Calculations on CuPdSrGe2 [I-4m2] with PBEsol yield an elastic modulus C33 of 132.0 GPa, an elastic modulus C44 of 35.53 GPa, an intraband plasma frequency ω_p (isotropic average) of 5.457 eV, a free-carrier plasma energy in the ab plane of 5.103 eV, an intraband plasma energy for polarisation parallel to the c axis of 6.103 eV and an orientationally averaged ρλ figure of merit of 11.88 10⁻¹⁶ Ω m².

Calculations on TaTi2LuO8 [I-4m2] with PBEsol yield an elastic modulus C33 of 398.8 GPa, an elastic modulus C44 of 38.02 GPa, a Poisson's ratio from the Hill-averaged bulk and shear moduli of 0.361, an isotropic aggregate V_P of 6.525 km/s, a polycrystalline shear wave velocity of 3.041 km/s and a Debye temperature derived from elastic moduli of 444.1 K.

Calculations on Y3PdAl3Si2 [P-62m] with HSE06 yield an elastic modulus C33 of 192.1 GPa, an elastic modulus C44 of 98.91 GPa, a Poisson's ratio from the Hill-averaged bulk and shear moduli of 0.228, an isotropic aggregate V_P of 6.231 km/s, a polycrystalline shear wave velocity of 3.700 km/s and a Debye temperature derived from elastic moduli of 454.9 K.

With PBEsol, we obtain for CoPtNi2N [P4/mmm] (remark: not the ground state) an elastic modulus C33 of 417.2 GPa, an elastic modulus C44 of 84.61 GPa, a highest Gamma-point phonon wavenumber of the calculated cell of 690.2 cm-1, a largest on-site spin moment of 1.271 Bohr magnetons, a Poisson's ratio from the Hill-averaged bulk and shear moduli of 0.349 and an isotropic aggregate V_P of 5.526 km/s.

With LDA, we obtain for ordered MgS0.6Se0.4 [I-4m2] an elastic modulus C33 of 67.93 GPa, an elastic modulus C44 of 25.71 GPa, a Poisson's ratio from the Hill-averaged bulk and shear moduli of 0.356, an isotropic aggregate V_P of 5.535 km/s, a polycrystalline shear wave velocity of 2.619 km/s and a Debye temperature derived from elastic moduli of 305.4 K.

With HSE06, we obtain for NbIn3 [I4/mmm] an elastic modulus C33 of 199.2 GPa, an elastic modulus C44 of 57.71 GPa, a Poisson's ratio from the Hill-averaged bulk and shear moduli of 0.246, an isotropic aggregate V_P of 4.646 km/s, a polycrystalline shear wave velocity of 2.695 km/s and a Debye temperature derived from elastic moduli of 324.6 K.

Calculations on NbRh3In2 [P4/mmm] with PBEsol yield an elastic modulus C33 of 257.0 GPa, an elastic modulus C44 of 100.4 GPa, a Poisson's ratio from the Hill-averaged bulk and shear moduli of 0.323, an isotropic aggregate V_P of 5.174 km/s, a polycrystalline shear wave velocity of 2.644 km/s and a Debye temperature derived from elastic moduli of 350.4 K.

Calculations on ordered Ga0.25Al0.75As [I-42m] with PBEsol yield an elastic modulus C33 of 108.0 GPa, an elastic modulus C44 of 51.96 GPa, a Poisson's ratio from the Hill-averaged bulk and shear moduli of 0.263, an estimated Vickers hardness (empirical correlation) of 6.068 GPa, an isotropic aggregate V_P of 5.534 km/s and a polycrystalline shear wave velocity of 3.137 km/s.

Calculations on PdHfHg [P4/nmm] with PBEsol yield an elastic modulus C33 of 127.8 GPa, an elastic modulus C44 of 36.07 GPa, a Poisson's ratio from the Hill-averaged bulk and shear moduli of 0.354, an isotropic aggregate V_P of 3.350 km/s, a polycrystalline shear wave velocity of 1.593 km/s and a Debye temperature derived from elastic moduli of 201.0 K.

With HSE06, we obtain for BiInCu [P63mc] an elastic modulus C33 of 64.95 GPa, an elastic modulus C44 of 22.99 GPa, a Poisson's ratio from the Hill-averaged bulk and shear moduli of 0.356, an isotropic aggregate V_P of 2.975 km/s, a polycrystalline shear wave velocity of 1.406 km/s and a Debye temperature derived from elastic moduli of 163.2 K.

Calculations on Ru2W2Ta [I4/mmm] with PBEsol yield an elastic modulus C33 of 283.0 GPa, an elastic modulus C44 of 93.60 GPa, an intraband plasma frequency ω_p (isotropic average) of 4.192 eV, a free-carrier plasma energy in the ab plane of 4.674 eV, an intraband plasma energy for polarisation parallel to the c axis of 3.005 eV and an orientationally averaged ρλ figure of merit of 9.102 10⁻¹⁶ Ω m².

Calculations on Al6IrNiRh4 [I4/mmm] with PBEsol yield an elastic modulus C33 of 298.8 GPa, an elastic modulus C44 of 120.0 GPa, a Poisson's ratio from the Hill-averaged bulk and shear moduli of 0.316, an isotropic aggregate V_P of 6.109 km/s, a polycrystalline shear wave velocity of 3.167 km/s and a Debye temperature derived from elastic moduli of 448.8 K.

Calculations on Sr2Ir3Cu [R-3m] with PBEsol yield an elastic modulus C33 of 197.8 GPa, an elastic modulus C44 of 47.24 GPa, an intraband plasma frequency ω_p (isotropic average) of 3.480 eV, a free-carrier plasma energy in the ab plane of 4.082 eV, an intraband plasma energy for polarisation parallel to the c axis of 1.732 eV and an orientationally averaged ρλ figure of merit of 13.10 10⁻¹⁶ Ω m².

Calculations on Ni2PdCoN [P4/mmm] with PBEsol (remark: not the ground state) yield an elastic modulus C33 of 384.0 GPa, an elastic modulus C44 of 75.93 GPa, a highest Gamma-point phonon wavenumber of the calculated cell of 679.5 cm-1, a largest on-site spin moment of 1.361 Bohr magnetons, a Poisson's ratio from the Hill-averaged bulk and shear moduli of 0.358 and an isotropic aggregate V_P of 6.019 km/s.

With PBEsol, we obtain for YNiZnSi2 [I-4m2] an elastic modulus C33 of 234.1 GPa, an elastic modulus C44 of 94.52 GPa, a Poisson's ratio from the Hill-averaged bulk and shear moduli of 0.244, an isotropic aggregate V_P of 6.342 km/s, a polycrystalline shear wave velocity of 3.690 km/s and a Debye temperature derived from elastic moduli of 490.5 K.

Calculations on HfSeH2 [R3m] with vdW-DF3-opt1 yield an elastic modulus C33 of 253.9 GPa, an elastic modulus C44 of 55.59 GPa, a Poisson's ratio from the Hill-averaged bulk and shear moduli of 0.229, an isotropic aggregate V_P of 4.871 km/s, a polycrystalline shear wave velocity of 2.889 km/s and a Debye temperature derived from elastic moduli of 418.3 K.

Calculations on AlRu3Ti4 [P4/mmm] with PBEsol yield an elastic modulus C33 of 236.7 GPa, an elastic modulus C44 of 90.95 GPa, a Poisson's ratio from the Hill-averaged bulk and shear moduli of 0.300, an isotropic aggregate V_P of 6.431 km/s, a polycrystalline shear wave velocity of 3.435 km/s and a Debye temperature derived from elastic moduli of 468.6 K.

Calculations on CdMgK2As2 [P-4m2] with PBEsol yield an elastic modulus C33 of 42.51 GPa, an elastic modulus C44 of 13.97 GPa, a Poisson's ratio from the Hill-averaged bulk and shear moduli of 0.236, an isotropic aggregate V_P of 3.760 km/s, a polycrystalline shear wave velocity of 2.210 km/s and a Debye temperature derived from elastic moduli of 244.6 K.

With PBEsol, we obtain for SrIrPdGa2 [I-4m2] an elastic modulus C33 of 125.3 GPa, an elastic modulus C44 of 50.84 GPa, an intraband plasma frequency ω_p (isotropic average) of 4.310 eV, a free-carrier plasma energy in the ab plane of 3.844 eV, an intraband plasma energy for polarisation parallel to the c axis of 5.116 eV and an orientationally averaged ρλ figure of merit of 15.72 10⁻¹⁶ Ω m².

Calculations on aluminum diboride [P6/mmm] with PBEsol yield an elastic modulus C33 of 396.5 GPa, an elastic modulus C44 of 57.30 GPa, a highest Gamma-point phonon wavenumber of the calculated cell of 996.3 cm-1, a Poisson's ratio from the Hill-averaged bulk and shear moduli of 0.217, an isotropic aggregate V_P of 10.83 km/s and a polycrystalline shear wave velocity of 6.512 km/s.

With PBEsol, we obtain for Al6HfY [P-6m2] an elastic modulus C33 of 168.2 GPa, an elastic modulus C44 of 82.15 GPa, a Poisson's ratio from the Hill-averaged bulk and shear moduli of 0.275, an isotropic aggregate V_P of 5.639 km/s, a polycrystalline shear wave velocity of 3.140 km/s and a Debye temperature derived from elastic moduli of 398.6 K.

Calculations on Mg3TiIr4 [P4/mmm] with PBEsol yield an elastic modulus C33 of 256.7 GPa, an elastic modulus C44 of 110.4 GPa, a Poisson's ratio from the Hill-averaged bulk and shear moduli of 0.279, an isotropic aggregate V_P of 4.891 km/s, a polycrystalline shear wave velocity of 2.709 km/s and a Debye temperature derived from elastic moduli of 368.5 K.

Calculations on Ba2SCl2 [P-3m1] with optB88-vdW yield an elastic modulus C33 of 41.73 GPa, an elastic modulus C44 of 22.54 GPa and a Poisson's ratio from the Hill-averaged bulk and shear moduli of 0.314.

With rVV10, we obtain for In3GaSe2S2 [R3m] an elastic modulus C33 of 38.96 GPa, an elastic modulus C44 of 10.21 GPa and a Poisson's ratio from the Hill-averaged bulk and shear moduli of 0.276.